{"formula": "Ba₂Cu₂I", "sg": "No. 187", "xc": "r2SCAN+rVV10", "ΔEf [eV atom⁻¹]": -0.67}
{"formula": "Ca(OH)I", "sg": "No. 156", "xc": "r2SCAN+rVV10", "ΔEf [eV atom⁻¹]": -1.98}
{"formula": "Bi2CI2", "sg": "P-3m1", "xc": "r2SCAN+rVV10", "ΔEf [eV atom⁻¹]": 0.45}
{"formula": "RuOsSi₂", "sg": "No. 4", "xc": "r2SCAN meta-GGA", "ΔEf [eV atom⁻¹]": -0.53}
{"formula": "HgZnAs₄", "sg": "No. 22", "xc": "r2SCAN+rVV10", "ΔEf [eV atom⁻¹]": -0.04}
{"formula": "CaRhCuZn₃", "sg": "No. 187", "xc": "r2SCAN meta-GGA", "ΔEf [eV atom⁻¹]": -0.38}
{"formula": "BiRhS", "sg": "No. 29", "xc": "r2SCAN+D4", "ΔEf [eV atom⁻¹]": -0.49}
{"formula": "TiMoRe", "sg": "No. 164", "xc": "DFT (PBEsol)", "ΔEf [eV atom⁻¹]": -0.27}
{"formula": "CsCuMgTe₂", "sg": "No. 66", "xc": "r2SCAN+rVV10", "ΔEf [eV atom⁻¹]": -0.89}
{"formula": "Pb2OS", "sg": "P21/m", "xc": "r2SCAN+rVV10", "ΔEf [eV atom⁻¹]": -0.90}
{"formula": "KCaLu(CN2)F4", "sg": "Pnma", "xc": "r2SCAN meta-GGA", "ΔEf [eV atom⁻¹]": -2.75}
{"formula": "PtGeSe", "sg": "No. 29", "xc": "r2SCAN+rVV10", "ΔEf [eV atom⁻¹]": -0.62}
{"formula": "(NO₂)BF₄", "sg": "No. 1", "xc": "optB86b-vdW", "ΔEf [eV atom⁻¹]": -1.81}
{"formula": "Ca2SnGe2", "sg": "P4/mbm", "xc": "r2SCAN meta-GGA", "ΔEf [eV atom⁻¹]": -0.62}
{"formula": "half-Heusler MgAuSn", "sg": "No. 216", "xc": "r2SCAN meta-GGA", "ΔEf [eV atom⁻¹]": -0.47}
{"formula": "TlAuO2", "sg": "Cmcm", "xc": "r2SCAN meta-GGA", "ΔEf [eV atom⁻¹]": -0.40}
{"formula": "Cd₄AsSe₂Cl", "sg": "No. 6", "xc": "r2SCAN+rVV10", "ΔEf [eV atom⁻¹]": -0.62}
{"formula": "Sr₂C₇P", "sg": "No. 2", "xc": "r2SCAN meta-GGA", "ΔEf [eV atom⁻¹]": -0.35}
{"formula": "K₂NbVO₆", "sg": "No. 8", "xc": "r2SCAN meta-GGA", "ΔEf [eV atom⁻¹]": -2.62}
{"formula": "KSnGeH", "sg": "No. 156", "xc": "HSE06 hybrid DFT", "ΔEf [eV atom⁻¹]": -0.12}
{"formula": "Li2HgO2", "sg": "I4/mmm", "xc": "r2SCAN meta-GGA", "ΔEf [eV atom⁻¹]": -1.48}
{"formula": "YPd₃Si₂", "sg": "No. 74", "xc": "r2SCAN meta-GGA", "ΔEf [eV atom⁻¹]": -0.83}
{"formula": "LiTlRe₂O₈", "sg": "No. 147", "xc": "r2SCAN+rVV10", "ΔEf [eV atom⁻¹]": -1.81}
{"formula": "Y3PbN", "sg": "Pm-3m", "xc": "r2SCAN meta-GGA", "ΔEf [eV atom⁻¹]": -1.12}